DFT results

At the HSE06 ΔSCF on r²SCAN+rVV10 geometries level, a surface Al atom (bonded to 3 N; 2.1 Å below the adsorbate-free surface's top heavy atom) beside intact adsorbed pyridine on AlN(0001) with 75% F coverage relative to the top-layer Al sites (adsorbate coverage of 1.00 per nm²) (remark: its lab check passed, but had no case like this; the slab has an unscreened polarization field; the slab's own field lowers the top's lines by roughly 0.55 eV against the substrate's; a bond of the surface opens) shows an Al 2p3/2 binding energy shift relative to the substrate peak of 0.60 eV.

At the HSE06 ΔSCF on r²SCAN+rVV10 geometries level, an Al atom (bonded to O and 2 C, and to O of the surface) of intact adsorbed AlMe2(OiPr) on clean (001)-oriented monoclinic HfO₂ surface (adsorbate coverage of 0.95 per nm²) (remark: not checked against measurements; the surface is metastable, as it has a lower form; at best metastable, as a reacted form is lower; a bond of the surface opens) shows an Al 2p3/2 BE shift from Al coordinated to O and 2 C in dimethylaluminum isopropoxide (DMAI) vapor of -1.04 eV.

According to PBEsol ΔSCF on r²SCAN+rVV10 geometries, a surface Al atom (bonded to 3 O, and to Cl of the adsorbate; 0.2 Å below the adsorbate-free surface's top heavy atom) beside reacted ZrCl4 (split into Cl3Zr (on Al and O) and Cl (on Al)) on bare a-Al₂O₃ (adsorbate coverage of 0.90 per nm²) (remark: its lab check passed, but had no case like this; one small patch, and a learned potential made the glass; other products may be lower) has an Al 2p3/2 binding energy shift relative to the substrate peak of 0.50 eV.

According to r²SCAN ΔSCF on r²SCAN+rVV10 geometries, an Al atom (in CH3AlClO3; bonded to C and Cl, and to 2 O of the surface) of the adsorbed product of the step O-AlMeCl* + O3 → O-AlCl(CH2-OOOH)* (earlier: AlMe2Cl monomer binds at O-H and loses Me as CH4) on α-cristobalite SiO2(101) with 4.9 single silanols per nm² (coverage 0.61 per nm²) (remark: not checked against measurements; the product may have lower forms) has a chemical shift of the aluminum 2p3/2 binding energy relative to aluminum bound to 2 C and Cl in vapour-phase dimethylaluminium chloride of -0.22 eV, a ΔE_IS(Al 2p3/2) vs. Al bonded to 2 C and Cl in gaseous AlMe2Cl of 0.54 eV and a screening (final-state) component of the Al 2p3/2 XPS shift relative to Al bonded to 2 C and Cl in free Me2AlCl molecules of -0.76 eV.

According to PBEsol ΔSCF on r²SCAN+rVV10 geometries, an Al atom (bonded to H and 2 C) of intact adsorbed AlHMe2 on pristine iridium (111) substrate (adsorbate coverage of 0.98 per nm²) (remark: not checked against measurements; at best metastable, as a reacted form is lower; a charge-transfer final state, so the main line may lie higher) has a core-level Al 2p3/2 binding-energy shift (relative to Al bonded to H and 2 C in gaseous AlHMe2, after adding the adsorbate-free surface's work function) of -0.97 eV.

At the HSE06 ΔSCF on r²SCAN+rVV10 geometries level, an Al atom (bonded to 3 Cl, and to O of the surface) of intact adsorbed AlCl3 on Si₀.₅Ge₀.₅(100) with every Si–Ge dimer saturated by OH (on Si) and H (on Ge), adjacent dimers in a row oppositely oriented (adsorbate coverage of 0.82 per nm²) (remark: not checked against measurements; one random arrangement of the alloy) shows an Al 2p3/2 XPS peak shift in binding energy, referenced to Al with 3 bonded Cl neighbours in AlCl₃ vapour of -2.74 eV.

At the HSE06 ΔSCF on r²SCAN+rVV10 geometries level, an Al atom (in C2H5Al; bonded to C, and to 3 O of the surface) of the adsorbed product of the step O-H* + O-AlEt2* → (O)2AlEt* + C2H6 (earlier: AlEt3 monomer binds at O-H and loses Et as C2H6) on non-crystalline Ta₂O₅ carrying 4.7 OH per nm² of surface (adsorbate coverage of 0.79 per nm²) (remark: not checked against measurements; one small patch, and a learned potential made the glass; the surface is metastable, as it has a lower form; the product may have lower forms) shows an Al 2p3/2 core-level shift relative to Al bonded to 3 C in gas-phase AlEt3 of -0.49 eV.